Task: estimate the r²SCAN result for bixbyite yttria(1 1 1).
Answer: VBM depth below vacuum 5.7 eV

Task: estimate the r²SCAN result for α-LiNOSi(0 1 0).
Answer: VBM depth below vacuum 5.9 eV

Q: What does r²SCAN give for O2Pb3Se(1 1 0) [Cmcm]?
A: The VBM depth below vacuum is 4.3 eV.

Task: estimate the r²SCAN result for AgHfRbSe3(1 3 0) [Cmcm].
Answer: VBM depth below vacuum 5.1 eV

Q: What does r²SCAN give for the (010) surface of CsTaB2O6 [Pmn21]?
A: The VBM depth below vacuum is 6.1 eV.

Task: estimate the r2SCAN+rVV10 result for Br2PtTe(0 0 1) [P-1].
Answer: VBM depth below vacuum 6.7 eV

Task: estimate the r²SCAN result for BCaGaO4(0 1 0) [Ccc2].
Answer: VBM depth below vacuum 6.4 eV

Q: What does r2SCAN+rVV10 give for distrontium cerate(1 1 1) [Pbam]?
A: The VBM depth below vacuum is 4.3 eV.

Task: estimate the r2SCAN+rVV10 result for As3Ga5Te3(0 1 0) [Pc].
Answer: VBM depth below vacuum 4.8 eV

Task: estimate the r²SCAN result for GeSSe(1 0 0) [I2_12_12_1].
Answer: VBM depth below vacuum 5.9 eV

Task: estimate the r2SCAN+rVV10 result for Al2SiTe(1 2 0) [Pna2_1].
Answer: VBM depth below vacuum 5.3 eV

Q: What does r²SCAN give for O8Pb3Sn(10-10) [P3_221]?
A: The VBM depth below vacuum is 7.5 eV.

Q: What does r²SCAN give for palladium(II) sulfide(1 0 1) [P4_2/mmc]?
A: The VBM depth below vacuum is 5.7 eV.

Task: estimate the r2SCAN+rVV10 result for the (11-20) surface of Sr3ErRhO6 [R-3c] (remark: 4f levels left out).
Answer: VBM depth below vacuum 2.9 eV

Task: estimate the r²SCAN result for Ag2PbS3(1 0 -2) [P2_1/c].
Answer: VBM depth below vacuum 5.2 eV

Q: What does r²SCAN give for the (010) surface of NaYSiO4 [Pnma]?
A: The VBM depth below vacuum is 5.7 eV.

Task: estimate the r2SCAN+rVV10 result for Ba2F2Te(1 0 3) [I4/mmm].
Answer: VBM depth below vacuum 3.4 eV

Task: estimate the r²SCAN result for BaMgO6SrW(1 1 0) [F-43m].
Answer: VBM depth below vacuum 5.8 eV

Q: What does r2SCAN+rVV10 give for AlF5Sn(0 1 1) [Immm]?
A: The VBM depth below vacuum is 5.9 eV.

Task: estimate the r2SCAN+rVV10 result for ordered GeTe0.25S0.75(0 0 1) [P-1].
Answer: VBM depth below vacuum 4.5 eV

Q: What does r2SCAN+rVV10 give for strontium thioaluminate(0001) [R-3m]?
A: The VBM depth below vacuum is 5.8 eV.

Q: What does r²SCAN give for the (100) surface of Sr4In2O7 [P21/c]?
A: The VBM depth below vacuum is 5.1 eV.

Q: What does r2SCAN+rVV10 give for the (110) surface of K2S3 [Cmc21]?
A: The VBM depth below vacuum is 4.0 eV.

Q: What does r²SCAN give for Mo6Na9O24Sc(11-20) [R-3]?
A: The VBM depth below vacuum is 7.0 eV.